Calculated properties

We ran DFT (r2SCAN) on an In atom (bonded to 5 O and 1 H; to 6 O without the defect; 2.15 Å from the defect) at an O vacancy holding one H (charge +1; as H on metal; the missing O was bonded to 1 In and 2 Ga; nearest metals Ga at 1.7 Å, In at 2.2 Å, Ga at 2.5 Å, Zn at 3.0 Å and Ga at 3.5 Å) in amorphous InGaZnO4 with a low mass density of 5.53 g cm⁻³ (remark: not checked against measurements; a learned potential made the glass; without the cell's charged background, about 0.2 eV higher per unit of positive charge; with the core hole its sign may differ) and found that its initial-state ΔBE(In 1s) vs. the In mean in the defect-free film is 0.36 eV and its initial-state In 1s core-level binding energy shift relative to the same atom in the defect-free structure is 0.41 eV.